Ba1 Nb2 O6 Pb1 (space group P4/mmm, tetragonal), neutral V_O (site 2 of 2), 30-atom cell, from the pure elements by DFT (PBE) → formation energy 4.8 eV
Pd2Ni3 (space group Immm) by DFT (PBE) → atomic volume 13 Å3/atom
LiNbO3-type MgSiO3(11-20) surface, 9.8 Å film by MACE-MPA-0 (machine-learned potential) → surface energy 0.9 J m⁻²
CdGa2O4 spinel, neutral Ga_Cd, 28-atom cell, from the pure elements by DFT (PBE) (remark: doubtful: it includes the strain energy of another functional's geometry) → formation energy -0.6 eV